{"compound": "In₃IrLa₃Sn₂", "space_group": "P-62m, #189", "method": "r²SCAN", "wavelength (dip in reflectance) [nm]": 610, "reflectance (dip in reflectance) [%]": 48}